DFT results

When ordered GaAs0.2Sb0.8 (space group No. 8) is calculated with PET-OMAD-S (machine-learned potential), the V/N is 27.3 Å3/atom.
When substitutional Sc in bcc tantalum (1 of 32 replaced) is calculated with DFT-PBEsol, the density of states N(E) averaged over approximately E_F ± 0.4 eV is 1.284 states/eV per atom.
When neutral Zn on the Zr site in ZnCu2Zr3 (space group No. 227) (periodic cell with 24 atoms) is calculated with DFT-PBEsol, the average outward displacement of the defect's nearest neighbors is -0.039 Å and the maximum atomic displacement in the host lattice is 0.083 Å.
When Zn2MgCdS3Se (space group No. 8) is calculated with r2SCAN+rVV10, the effective mass of electrons is 0.19 m0.
We ran DFT-PBEsol on a (001)-oriented surface of FeB-type titanium monosilicide (slab thickness = 10.0 Å) and found that its work function φ is 4.14 eV.
We ran r2SCAN+D3(BJ) on monoclinic InSe (space group C2/m) (remark: doubtful) and found that its effective mass of electrons is 0.22 m0. When InSe (phase not stated) is measured, the electron mass is 0.143 m_e.
When Al12Ni2Rh6RuIr3 (space group No. 42) is calculated with optB86b-vdW (remark: doubtful: it includes the strain energy of another functional's geometry), the ΔE_f is -0.94 eV/atom.
We ran MACE-MPA-0 (machine-learned potential) on a neutral Cu interstitial in beta-cristobalite SiO2 (space group I-42d) (under +1% of biaxial strain in the (001) plane, 24-atom cell, O-rich) and found that its formation energy is 3.11 eV.
We ran DFT-r2SCAN on a (100)-oriented surface of Sr2MgWO6 (strontium magnesium tungstate) (space group No. 87) (slab thickness = 11.0 Å) and found that its theoretical bandgap energy is 2.17 eV. Measurements on bulk Sr2MgWO6 (I4/m) find an optical gap of 3.6 eV (onset of absorption, approximate).
We ran DFT-PBE on Ti3Pt3GeSi2 (space group P-62m) and found that its ΔE_f is -0.88 eV/atom.
We ran DFT (LDA) on a (110)-oriented surface of B2 OsZr (slab thickness = 13.9 Å) (remark: doubtful: it includes the strain energy of another functional's geometry) and found that its surface energy σ is 2.67 J/m2.
We ran DFT-r2SCAN on a (100)-oriented surface of InPd2Lu2 (space group No. 127) (slab thickness = 3.8 Å) and found that its work function φ is 3.38 eV.
When a (110) surface slab of InAs (indium arsenide) (thickness of about 9 Å, with substitution of the outermost As by Sb) is calculated with HSE06@PBE, the electron affinity (EA) is 3.55 eV.
We ran DFT-r2SCAN on a neutral vacant As site (site 2 of 6) in ordered Ga0.5Al0.5As (space group No. 156) (supercell size: 36 atoms, reference: pure elements) (remark: doubtful) and found that its formation energy is 4.51 eV.
We ran DFT-PBE on ordered Mg0.5Zn0.5F2 (space group No. 113) and found that its V/N is 11.8 Å3/atom.
We ran DFT-PBEsol on a (100)-oriented surface of monoclinic gallium oxide (slab thickness = 6.0 Å) and found that its surface energy σ is 0.56 J/m2.
We ran DFT (LDA) on the (0001) surface of Nb2Mn (space group P-3m1) (11.4 Å film) (remark: doubtful) and found that its work function φ is 3.72 eV.
We ran DFT-PBE on a (101)-oriented surface of NiRu (space group No. 123) (slab thickness = 6.4 Å) and found that its density of states N(E) averaged over approximately E_F ± 0.2 eV is 1.546 states/eV per atom.
When a (110)-oriented surface of AlGaIrRu (space group No. 99) (slab thickness = 4.2 Å) is calculated with MS2, the density of states N(E) averaged over approximately E_F ± 0.2 eV is 1.023 states/eV per atom.
When the (110) surface of LaVN2F2 (space group Imma) (8.0 Å film) is calculated with PW91, the surface energy σ is 0.62 J/m2.
We ran DFT-PBE on SnTi2GeO8 (space group No. 71) and found that its theoretical bandgap energy is 1.48 eV.
When a (11-20)-oriented surface of MoAlNb (space group No. 156) (slab thickness = 9.0 Å) is calculated with revPBE, the work function φ is 4.01 eV.
When hexagonal niobium disilicide is calculated with DFT-PBEsol, the lattice parameter a is 4.768 Å, the unit-cell parameter c is 6.566 Å, the density is 5.743 g/cm^3, the average nearest-neighbour interatomic distance is 2.571 Å and the shortest nearest-neighbor distance is 2.555 Å. Experimentally, NbSi2 (P6422) has a = 4.785, c = 6.576 Å (CrSi2 type (C40), X-ray diffraction) and a density of 5.66 g/cm³ (C40).
We ran DFT-HSE06 on a (110)-oriented surface of silicon-III (hydrogen-terminated film, 14.1 Å thick) and found that its theoretical bandgap energy is 0.40 eV. Measurements on bulk Si (BC8, Ia-3) find a band gap of 0.03 eV (direct).